Calculated properties

DFT (r2SCAN) run on diamond-cubic Ge [Fd-3m, cubic], O interstitial, using measured cell parameters, net charge 0 (remark: such values missed their lab check; one k-point can split like atoms by about 0.3 eV) finished: initial-state Ge 2p core-level binding energy shift relative to the pristine crystal for an atom 4.5 Å from the defect center = 0.04 eV, initial-state chemical shift of the Ge 2p binding energy with respect to the defect-free host, averaged over 2 atoms located 5.0 Å from the center of the defect = -0.14 eV
DFT (r2SCAN) run on zinc-blende Si0.5Ge0.5 [F-43m, cubic], O interstitial, ordered alloy, q = 0 (remark: such values missed their lab check; one k-point can split like atoms by about 0.3 eV) finished: initial-state Ge 2p core-level binding energy shift relative to the pristine crystal for an atom 1.8 Å from the defect center = -0.01 eV, initial-state Ge 2p core-level binding energy shift relative to the pristine crystal for an atom 2.9 Å from the defect center = -0.28 eV, initial-state chemical shift of the Ge 2p binding energy with respect to the defect-free host, averaged over 2 atoms located 3.3 Å from the center of the defect = -0.18 eV, initial-state chemical shift of the Ge 2p binding energy with respect to the defect-free host, averaged over 2 atoms located 3.7 Å from the center of the defect = 0.07 eV, initial-state Ge 2p core-level binding energy shift relative to the pristine crystal for an atom 4.1 Å from the defect center = 0.06 eV, initial-state chemical shift of the Ge 2p binding energy with respect to the defect-free host, averaged over 2 atoms located 5.0 Å from the center of the defect = -0.09 eV
DFT (r2SCAN) run on rutile GeO2 [P42/mnm], vacancy of O next to a vacancy of O, charge +2 (remark: such values missed their lab check) finished: initial-state chemical shift of the Ge 2p binding energy with respect to the defect-free host, averaged over 2 atoms located 1.4 Å from the center of the defect = 0.95 eV, initial-state chemical shift of the O 1s binding energy with respect to the defect-free host, averaged over 4 atoms located 2.4 Å from the center of the defect = 0.79 eV, initial-state chemical shift of the Ge 2p binding energy with respect to the defect-free host, averaged over 2 atoms located 3.3 Å from the center of the defect = 0.86 eV, initial-state chemical shift of the O 1s binding energy with respect to the defect-free host, averaged over 8 atoms located 3.6 Å from the center of the defect = 0.88 eV, initial-state chemical shift of the O 1s binding energy with respect to the defect-free host, averaged over 2 atoms located 5.1 Å from the center of the defect = 0.95 eV